Calculated properties

Crystal, Space group, Theory, Result
Cu2HfTe2S, C2/m, DFT-r2SCAN, shear modulus 25.1 GPa; Young's modulus 64.6 GPa; Poisson ratio 0.29; density 7.07 g/cm³; hydrostatic bulk modulus 47.3 GPa; universal anisotropy index 0.64
RaPaO3, Pnma, DFT-HSE06, computed band gap 1.75 eV
PrNi₉In₂, "P4/mbm, No. 127", DFT-r2SCAN, "electrons per atom (filled shells, In 5p) 2.4; band centre from the Fermi level (filled shells, In 5p) -3.84 eV"
AuAsTe, Ima2, r²SCAN+rVV10, field gradient Vzz (As) 14.1 ×10²¹ V/m²; field gradient's asymmetry (As) 0.22; quadrupole coupling size (As) 106 MHz; highest NQR line (As) 53.6 MHz; field gradient Vzz (Te) 28.1 ×10²¹ V/m²; field gradient's asymmetry (Te) 0.20
TiVCl₆, "P3̄1m, No. 162", r²SCAN+U+rVV10, mean electron mass 1.90 electron masses
Hf4Fe3Ni, Pmmm, DFT-r2SCAN, plasma frequency 4.36 eV; rms Fermi velocity 4.93 ×10⁵ m/s; resistivity times mean free path 13.2 ×10⁻¹⁶ Ω m²; lowest plasma frequency 3.91 eV; highest plasma frequency 4.76 eV; resistivity times mean free path along best axis 10.9 ×10⁻¹⁶ Ω m²
RbTlS3, P21, DFT-HSE06, computed least direct gap 1.93 eV; computed band gap with spin-orbit coupling 1.80 eV; computed least direct gap with spin-orbit coupling 1.91 eV
FeNi₅Al₄, "P4/mmm, No. 123", DFT-r2SCAN, reflectance (450 nm) 46 %; reflectance (550 nm) 41 %; reflectance (633 nm) 45 %; reflectance (650 nm) 47 %